Compound & Space group & Case & Functional & Remark & Harmonic average of the effective mass of holes over crystal directions [m_e] \\
\hline
cubic perovskite CsCdF3 & Pm-3m & +1% biaxial strain in the (001) plane & DFT-r2SCAN & doubtful & 1.012 \\